1. MoOF2 adsorbate on Mo(111): RPBE//rev-vdW-DF2 (remark: the same calculation in rev-vdW-DF2 missed its lab check) adsorption energy (negative values indicate binding) -4.64 eV, ΔEf [Mo(s), HF(g), H2O(g), H2(g) reference] -3.75 eV
2. Ti(NMe2)4 adsorbed on bare bixbyite Y2O3(111), coverage 0.52 per nm², intact: r²SCAN+rVV10 (remark: not checked against measurements) E_ads (negative for stable adsorption) -2.73 eV
3. NMe3 adsorbed on bare θ-TaN(0001), ending in Ta, intact molecule, surface coverage 1.12 nm^-2: vdW-DF2 (remark: the same calculation in r2SCAN+rVV10 missed its lab check; the surface is metastable, as it has a lower form) E_ads (negative for stable adsorption) -0.84 eV
4. HOAc on a clean RuAl(110) surface, intact molecule, surface coverage 1.00 nm^-2: vdW-DF2 (remark: the same calculation in r2SCAN+rVV10 missed its lab check) E_ads (negative for stable adsorption) -0.31 eV
5. N2H4 adsorbate on a hydroxylated monoclinic HfO2(-111) surface with terminal and bridging OH coverages of 2.3 and 2.3 per nm², respectively, intact molecule, surface coverage 0.76 nm^-2: r²SCAN+rVV10 (remark: not checked against measurements) E_ads (negative for stable adsorption) -1.75 eV
6. PCl3 on the 2×1 reconstructed Si(100) surface terminated by one H per dimer atom, intact molecule, surface coverage 0.85 nm^-2: rev-vdW-DF2//r²SCAN+rVV10 (remark: not checked against measurements; at best metastable, as a reacted form is lower in r2SCAN+rVV10) E_ads (negative for stable adsorption) -0.32 eV
7. HCN on the Si-precovered (16.9 atoms nm⁻²), Si-terminated tetragonal MoSi2(112) surface, cell cross-section 1.24 nm^2: rev-vdW-DF2 (remark: this method missed its lab check on clean surfaces; the surface itself rearranges; the layer rearranges into a lower form than its reference; the layer has a lower arrangement that the search missed) adsorption energy (negative values indicate binding) -1.80 eV, E_ads − E_ads(clean surface), positive if weaker -0.14 eV
8. CH4 on fluorinated alpha-Al2O3(0001) with 15.3 bridge-bonded F per nm², intact molecule, surface coverage 0.73 nm^-2: HSE06-D3//r²SCAN+rVV10 (remark: not checked against measurements) E_ads (negative for stable adsorption) -0.14 eV
9. N2O on the 2×1 reconstructed Ge(100) surface terminated by one Cl per dimer atom, intact molecule, surface coverage 0.78 nm^-2: RPBE-D3//r²SCAN+rVV10 (remark: not checked against measurements) E_ads (negative for stable adsorption) -0.08 eV
10. atomic N/GaN(10-10), clean surface, θ = 1.01 nm⁻²: ωB97M-V//r²SCAN+rVV10 (remark: not checked against measurements; at best metastable, as a reacted form is lower in r2SCAN+rVV10; a bond of the surface opens) E_ads (negative for stable adsorption) -1.92 eV, adsorption energy referenced to half a gas-phase N2 molecule 3.08 eV
11. HfCp2Me2 adsorbed on amorphous Si3N4 with 4.3 NH2 and 4.3 NH per nm², intact molecule, surface coverage 0.86 nm^-2: r²SCAN+rVV10 (remark: not checked against measurements; one small patch, and a learned potential made the glass; the surface is metastable, as it has a lower form) E_ads (negative for stable adsorption) -0.86 eV
12. adsorbed Si2H6 on Si–Ti-terminated C54-TiSi2(131) (lattice constants ordered a < b < c): RPBE//rev-vdW-DF2 (remark: the same calculation in rev-vdW-DF2 missed its lab check) adsorption energy (negative values indicate binding) -0.67 eV, formation energy referenced to gas-phase SiH4 and H2 -0.55 eV
13. SiBr3CH3 adsorbed on Si-terminated tetragonal WSi2(112): rev-vdW-DF2 (remark: this method missed its lab check) adsorption energy (negative values indicate binding) -0.52 eV, formation energy relative to CH4(g), SiH4(g), HBr(g) and H2(g) -2.77 eV
14. C2H6 adsorbed on fluorinated wurtzite ZnO(10-10), with 11.9 F per nm², coverage 0.75 per nm², intact: r²SCAN+rVV10 (remark: not checked against measurements; the surface is metastable, as it has a lower form) E_ads (negative for stable adsorption) -0.30 eV
15. AlCl3 adsorbed on α-cristobalite SiO2(101) with 4.9 OCH3 per nm², coverage 0.61 per nm², intact: rev-vdW-DF2//r²SCAN+rVV10 (remark: not checked against measurements; counts from the monomer, though the vapour can be largely dimers; at best metastable, as a reacted form is lower in r2SCAN+rVV10) E_ads (negative for stable adsorption) -1.38 eV
16. c-CHCHCHCHCHCHCHCH/Cu(111): optB88-vdW//rev-vdW-DF2 (remark: the same calculation in rev-vdW-DF2 missed its lab check) adsorption energy (negative values indicate binding) -1.72 eV, formation energy referenced to gas-phase CH4 and H2 8.72 eV
17. SiI3OC(CH3)(CHC(CH3)(O)) adsorbed on Ni/Si-terminated NiSi(111): optB88-vdW//rev-vdW-DF2 (remark: the same calculation in rev-vdW-DF2 missed its lab check; a lower, chelated state may have been missed) adsorption energy (negative values indicate binding) -2.51 eV, formation energy w.r.t. CH4(g), H2O(g), SiH4(g), HI(g) and H2(g) 0.19 eV
18. CH3 adsorbed on Rh(111) precovered with 1.3 acac per nm², 1.57 nm² cell, acac: acetylacetonate: r²SCAN+rVV10//rev-vdW-DF2 (remark: the same calculation in rev-vdW-DF2 missed its lab check on clean surfaces; the slab's lower magnetic state isn't used) adsorption energy (negative values indicate binding) -2.05 eV
19. thiophene adsorbed on W(110), with half a layer of O in threefold hollows (2×1), intact molecule, surface coverage 0.88 nm^-2: r²SCAN+rVV10 (remark: not checked against measurements) E_ads (negative for stable adsorption) -0.80 eV
20. CH3CH2I adsorbate on Ir(111): rev-vdW-DF2 (remark: this method missed its lab check) adsorption energy (negative values indicate binding) -1.17 eV, formation energy relative to CH4(g), HI(g) and H2(g) 0.06 eV
21. ZrCl4 on C-type (bixbyite) In2O3(111) after fluorination to 3.4 bridging F per square nanometre, intact molecule, surface coverage 0.56 nm^-2: RPBE-D3//r²SCAN+rVV10 (remark: not checked against measurements; a bond of the surface opens) E_ads (negative for stable adsorption) -1.76 eV
22. SiF(CH3)3 adsorbate on Ru(0001): rev-vdW-DF2 (remark: this method missed its lab check) adsorption energy (negative values indicate binding) -0.47 eV, formation energy relative to CH4(g), SiH4(g), HF(g) and H2(g) -1.17 eV
23. SiBr4 on H-terminated Si0.5Ge0.5(100)-(2×1), with one H per dimer atom, intact molecule, surface coverage 0.82 nm^-2: HSE06-D3//r²SCAN+rVV10 (remark: not checked against measurements; one random arrangement of the alloy) E_ads (negative for stable adsorption) -0.62 eV
24. F* on Co(0001): rev-vdW-DF2 (remark: this method missed its lab check) adsorption energy (negative values indicate binding) -4.41 eV, formation energy referenced to gas-phase HF and H2 -0.52 eV
25. adsorbed NH2 on bare Al(111), intact molecule, surface coverage 0.91 nm^-2: r²SCAN+rVV10 (remark: this method missed its lab check) E_ads (negative for stable adsorption) -3.11 eV
26. TiCl4 adsorbed on monolayer WS2 (freestanding), intact molecule, surface coverage 0.72 nm^-2: RPBE-D3//r²SCAN+rVV10 (remark: not checked against measurements) E_ads (negative for stable adsorption) -0.50 eV
27. atomic H adsorbed on bare TiN(111), ending in Ti, θ = 1.08 nm⁻²: RPBE (remark: the same calculation in r2SCAN+rVV10 missed its lab check; the slab's magnetism is unchecked) E_ads (negative for stable adsorption) -3.43 eV, adsorption energy referenced to half a gas-phase H2 molecule -1.14 eV
28. HF on the bare GaP(110) surface, intact molecule, surface coverage 0.80 nm^-2: rev-vdW-DF2//r²SCAN+rVV10 (remark: the same calculation in r2SCAN+rVV10 missed its lab check) E_ads (negative for stable adsorption) -0.56 eV
29. ClF3 adsorbed on bare MgO(100), coverage 0.71 per nm², intact: HSE06-D3//r²SCAN+rVV10 (remark: not checked against measurements; at best metastable, as a reacted form is lower in r2SCAN+rVV10) E_ads (negative for stable adsorption) -1.62 eV
30. Pt(MeCp)Me3 adsorbed on 4H-SiC(0001), with one OH on each top Si atom, intact molecule, surface coverage 1.02 nm^-2: HSE06-D3//r²SCAN+rVV10 (remark: not checked against measurements; an idealized termination) E_ads (negative for stable adsorption) -0.68 eV
31. phenol adsorbed on hydroxylated monoclinic ZrO2(-111), with 4.5 bridging OH per nm², intact molecule, surface coverage 0.75 nm^-2: rev-vdW-DF2//r²SCAN+rVV10 (remark: not checked against measurements; at best metastable, as a reacted form is lower in r2SCAN+rVV10; a bond of the surface opens) E_ads (negative for stable adsorption) -1.43 eV
32. H2 adsorbed on monolayer WSe2 (freestanding), intact molecule, surface coverage 0.66 nm^-2: ωB97M-V//r²SCAN+rVV10 (remark: not checked against measurements) E_ads (negative for stable adsorption) -0.05 eV